| crystal | symmetry | theory | result |
|---|---|---|---|
| rhombohedral Nb₃V₃Sb₂ | R32 | r²SCAN | lightness in the CIE L*a*b* color space 81; CIELAB a* 0.00; b* 2; chroma (C*ab) 2 |
| tetragonal Zr₂AuIn | P4/mmm | r²SCAN | absolute value of eQV_zz/h at the indium nucleus 266 MHz; maximum indium nuclear quadrupole resonance (NQR) frequency 44.4 MHz |
| triclinic C₁₈H₁₂N₄O₄ | P-1 | r2SCAN+rVV10 shifted to the HSE06 gap | refractive index at 589 nm nearly parallel to a* 1.54; RI at 589 nm (vibration direction 25° from b) 1.94; principal index of refraction at λ = 589 nm with vibration direction 14° from c 2.25 |
| tetragonal La₂Co₃NiSi₄ | P-4m2 | r²SCAN | elastic tensor component C11 229 GPa; elastic tensor component C12 52.3 GPa; elastic tensor component C13 87.0 GPa; elastic tensor component C33 141 GPa; elastic tensor component C44 98.9 GPa; elastic tensor component C66 80.1 GPa |
| orthorhombic TiIrGe | Ima2 | r²SCAN | magnetic polarization J 0.13 T; spin polarization of the density of states at the Fermi level 29 % |
| tetragonal V₂CrNi₉ | P4/mmm | r²SCAN | distance between the nearest vanadium and nickel atoms 2.42 angstrom; smallest nickel–nickel separation d_min 2.47 angstrom; distance between the nearest chromium and nickel atoms 2.50 angstrom |
| TiGaAl | Cmcm | r²SCAN | main component Vzz of the EFG tensor at Ti -2.98 ×10²¹ V/m²; EFG asymmetry (Ti) 0.74; absolute value of eQV_zz/h at the titanium nucleus 17.8 MHz; maximum titanium nuclear quadrupole resonance (NQR) frequency 3.60 MHz; main component Vzz of the EFG tensor at Ga 7.49 ×10²¹ V/m²; EFG asymmetry (Ga) 0.92 |
| orthorhombic Rb₄I₃Cl | Cmmm | r2SCAN+rVV10 | c-axis hole mass mh,c 1.3 mₑ; hole mass along the b-axis 22 mₑ; m*h,a 28 mₑ |
| triclinic K₂TaI₂Br₄ | P-1 | HSE | computed minimum direct band gap 1.34 eV |
| triclinic NbON | P1 | r²SCAN | mh at 2° to the (100) plane normal 0.76 mₑ; hole mass mh at 2° off the b-axis 3.6 mₑ; c-axis hole mass mh,c 26 mₑ |
| tetragonal Sr₃GaHO₄ | I4/mcm | HSE | computed VBM–CBM gap 5.7 eV |
| monoclinic PdPtTe₄ | P2/m | r2SCAN+rVV10 | elastic tensor component C46 -13.7 GPa |
| K3Pa2UN6 | C2/m | r²SCAN | DOS effective mass md* of the conduction band 11 mₑ; effective density of states in the conduction band at 300 K 9.7e+20 per cm³; spacing of the two lowest conduction bands in the spin channel of the CBM 0.00 eV; hole DOS effective mass 23 mₑ; VB effective density of states at 300 K 2.8e+21 per cm³; energy separation to the next valence band of the same spin 1.13 eV |
| monoclinic Rb₃InTh₂Te₆ | C2/m | r2SCAN+rVV10 | volume 40 Å3/atom |
| triclinic Cu₂CoF₈ | P-1 | r2SCAN+U+rVV10 | distance between the nearest cobalt and fluorine atoms 1.84 angstrom; distance between the nearest copper and fluorine atoms 1.88 angstrom |
| orthorhombic HfTaMo₁₄ | Cmmm | r²SCAN | plasma frequency ωp 6.97 eV; rms Fermi velocity ⟨v_F²⟩^(1/2) 7.85 ×10⁵ m/s; ρλ 8.52 ×10⁻¹⁶ Ω m²; smallest principal plasma frequency 6.52 eV; ħω_p (max) 7.24 eV; ρλ product along the best axis 7.86 ×10⁻¹⁶ Ω m² |